First-principles data

Mg2TaO4 (space group Cm) by DFT (r2SCAN) → ρ<sub>calc</sub> 6.18 g/cm3, energy above the convex hull of competing phases 88 meV per atom, E<sub>coh</sub> per atom 6.16 eV per atom